Ba₃Zn₉In₂ in Immm, No. 71 | r²SCAN | unscreened Drude plasma energy 3.48 eV | minimum unscreened plasma energy over polarizations 2.96 eV | lowest volume plasmon energy E_p 10.65 eV | negative of the ratio of the real to the imaginary part of the permittivity at 633 nm 0.29 | absorptance averaged over the solar spectrum in the opaque limit 33 % | T_vis of a 10 nm film 20 %
CaPd2Pt3 in P6/mmm | r²SCAN | unscreened Drude plasma energy 4.97 eV | minimum unscreened plasma energy over polarizations 4.82 eV | negative of the ratio of the real to the imaginary part of the permittivity at 633 nm 0.56 | absorptance averaged over the solar spectrum in the opaque limit 31 % | T_vis of a 10 nm film 23 % | hyperbolic bandwidth 0.00 eV
Zr₂Rh₂Al in Immm, No. 71 | r²SCAN | unscreened Drude plasma energy 4.34 eV | minimum unscreened plasma energy over polarizations 3.15 eV | lowest volume plasmon energy E_p 13.98 eV | negative of the ratio of the real to the imaginary part of the permittivity at 633 nm 0.03 | absorptance averaged over the solar spectrum in the opaque limit 43 % | T_vis of a 10 nm film 30 %
Zr₅PdIn₄ in P4/mmm, No. 123 | r²SCAN | unscreened Drude plasma energy 4.18 eV | minimum unscreened plasma energy over polarizations 3.11 eV | lowest volume plasmon energy E_p 14.06 eV | absorptance averaged over the solar spectrum in the opaque limit 45 % | T_vis of a 10 nm film 28 % | hyperbolic bandwidth 0.00 eV
LaPd₅InP₂ in P4/mmm, No. 123 | r²SCAN | unscreened Drude plasma energy 4.15 eV | minimum unscreened plasma energy over polarizations 4.07 eV | lowest volume plasmon energy E_p 13.42 eV | negative of the ratio of the real to the imaginary part of the permittivity at 633 nm 0.37 | absorptance averaged over the solar spectrum in the opaque limit 42 % | T_vis of a 10 nm film 31 %
Ba₂CuAu₆Bi in C2/m, No. 12 | r²SCAN | unscreened Drude plasma energy 3.22 eV | minimum unscreened plasma energy over polarizations 2.11 eV | lowest volume plasmon energy E_p 9.04 eV | negative of the ratio of the real to the imaginary part of the permittivity at 633 nm 0.41 | absorptance averaged over the solar spectrum in the opaque limit 41 % | T_vis of a 10 nm film 31 %
Na₂Sr₂Zn in I4/mmm, No. 139 | r²SCAN | unscreened Drude plasma energy 3.30 eV | minimum unscreened plasma energy over polarizations 3.08 eV | lowest volume plasmon energy E_p 6.92 eV | negative of the ratio of the real to the imaginary part of the permittivity at 633 nm 2.1 | absorptance averaged over the solar spectrum in the opaque limit 25 % | T_vis of a 10 nm film 64 %
RuGe in Pnma | r²SCAN | unscreened Drude plasma energy 3.33 eV | minimum unscreened plasma energy over polarizations 3.10 eV | lowest volume plasmon energy E_p 21.23 eV | absorptance averaged over the solar spectrum in the opaque limit 50 % | T_vis of a 10 nm film 23 % | hyperbolic bandwidth 0.00 eV
Ru5Pt in Amm2 | r²SCAN | unscreened Drude plasma energy 6.12 eV | minimum unscreened plasma energy over polarizations 4.80 eV | lowest volume plasmon energy E_p 10.55 eV | negative of the ratio of the real to the imaginary part of the permittivity at 633 nm 0.16 | absorptance averaged over the solar spectrum in the opaque limit 26 % | T_vis of a 10 nm film 7 %
Ca5Mg3 in P4/mmm | r²SCAN | unscreened Drude plasma energy 4.76 eV | minimum unscreened plasma energy over polarizations 4.63 eV | lowest volume plasmon energy E_p 9.35 eV | negative of the ratio of the real to the imaginary part of the permittivity at 633 nm 1.8 | absorptance averaged over the solar spectrum in the opaque limit 27 % | T_vis of a 10 nm film 55 %
ordered ScPt₂Sn₀.₅Si₀.₅ in Amm2, No. 38 | r²SCAN | unscreened Drude plasma energy 3.70 eV | minimum unscreened plasma energy over polarizations 1.92 eV | lowest volume plasmon energy E_p 13.16 eV | absorptance averaged over the solar spectrum in the opaque limit 49 % | T_vis of a 10 nm film 23 % | hyperbolic bandwidth 0.34 eV
Ca₂AgAu₄Sn₃ in P4̄m2, No. 115 | r²SCAN | unscreened Drude plasma energy 4.98 eV | minimum unscreened plasma energy over polarizations 4.50 eV | lowest volume plasmon energy E_p 10.54 eV | negative of the ratio of the real to the imaginary part of the permittivity at 633 nm 0.29 | absorptance averaged over the solar spectrum in the opaque limit 37 % | T_vis of a 10 nm film 27 %
Ba₃Pd₃Zn₂ in Cmcm, No. 63 | r²SCAN | unscreened Drude plasma energy 2.42 eV | minimum unscreened plasma energy over polarizations 1.98 eV | lowest volume plasmon energy E_p 6.49 eV | negative of the ratio of the real to the imaginary part of the permittivity at 633 nm 0.23 | absorptance averaged over the solar spectrum in the opaque limit 46 % | T_vis of a 10 nm film 35 %
TaRhPt₂ in I4/mmm, No. 139 | r²SCAN | unscreened Drude plasma energy 3.65 eV | minimum unscreened plasma energy over polarizations 3.43 eV | absorptance averaged over the solar spectrum in the opaque limit 43 % | T_vis of a 10 nm film 16 % | hyperbolic bandwidth 0.00 eV | average interband dielectric loss factor ε″ over the 800–2500 nm band 35
Y5Mo2C7 in Cmmm | r²SCAN | unscreened Drude plasma energy 2.40 eV | minimum unscreened plasma energy over polarizations 1.34 eV | lowest volume plasmon energy E_p 15.14 eV | absorptance averaged over the solar spectrum in the opaque limit 56 % | T_vis of a 10 nm film 29 % | hyperbolic bandwidth 0.05 eV
ScZr₂Ga₉ in P4/mmm, No. 123 | r²SCAN | unscreened Drude plasma energy 6.44 eV | lowest volume plasmon energy E_p 15.00 eV | negative of the ratio of the real to the imaginary part of the permittivity at 633 nm 0.10 | absorptance averaged over the solar spectrum in the opaque limit 31 % | T_vis of a 10 nm film 17 % | hyperbolic bandwidth 0.00 eV
TiZn₂Al in P4/mmm, No. 123 | r²SCAN | unscreened Drude plasma energy 4.69 eV | minimum unscreened plasma energy over polarizations 4.27 eV | lowest volume plasmon energy E_p 15.05 eV | absorptance averaged over the solar spectrum in the opaque limit 48 % | T_vis of a 10 nm film 26 % | hyperbolic bandwidth 0.00 eV
FeIr₃Al₄ in P4/mmm, No. 123 | r²SCAN | unscreened Drude plasma energy 4.85 eV | minimum unscreened plasma energy over polarizations 4.10 eV | absorptance averaged over the solar spectrum in the opaque limit 49 % | T_vis of a 10 nm film 30 % | average interband dielectric loss factor ε″ over the 800–2500 nm band 13
SrCu₆Sb₂ in P4/mmm, No. 123 | r²SCAN | unscreened Drude plasma energy 4.90 eV | minimum unscreened plasma energy over polarizations 4.08 eV | lowest volume plasmon energy E_p 13.18 eV | negative of the ratio of the real to the imaginary part of the permittivity at 633 nm 0.31 | absorptance averaged over the solar spectrum in the opaque limit 42 % | T_vis of a 10 nm film 39 %
LaMg2Al10 in Fmmm | r²SCAN | unscreened Drude plasma energy 6.14 eV | minimum unscreened plasma energy over polarizations 5.57 eV | lowest volume plasmon energy E_p 14.00 eV | negative of the ratio of the real to the imaginary part of the permittivity at 633 nm 1.2 | absorptance averaged over the solar spectrum in the opaque limit 18 % | T_vis of a 10 nm film 12 %
Pt₅Sn in R32, No. 155 | r²SCAN | unscreened Drude plasma energy 4.96 eV | minimum unscreened plasma energy over polarizations 4.20 eV | lowest volume plasmon energy E_p 22.47 eV | negative of the ratio of the real to the imaginary part of the permittivity at 633 nm 0.46 | absorptance averaged over the solar spectrum in the opaque limit 34 % | T_vis of a 10 nm film 24 %
Sr2Ag2Zn15 in R-3m | r²SCAN | unscreened Drude plasma energy 4.97 eV | minimum unscreened plasma energy over polarizations 4.36 eV | lowest volume plasmon energy E_p 11.13 eV | negative of the ratio of the real to the imaginary part of the permittivity at 633 nm 0.60 | absorptance averaged over the solar spectrum in the opaque limit 26 % | T_vis of a 10 nm film 18 %
Ca₃Ni₆PdB₂ in R3̄m, No. 166 | r²SCAN | unscreened Drude plasma energy 2.63 eV | minimum unscreened plasma energy over polarizations 2.15 eV | lowest volume plasmon energy E_p 9.35 eV | negative of the ratio of the real to the imaginary part of the permittivity at 633 nm 0.25 | absorptance averaged over the solar spectrum in the opaque limit 41 % | T_vis of a 10 nm film 29 %
Mg₂Pd₃Au₄ in C2/m, No. 12 | r²SCAN | unscreened Drude plasma energy 6.14 eV | minimum unscreened plasma energy over polarizations 5.73 eV | negative of the ratio of the real to the imaginary part of the permittivity at 633 nm 0.60 | absorptance averaged over the solar spectrum in the opaque limit 31 % | T_vis of a 10 nm film 34 % | hyperbolic bandwidth 0.00 eV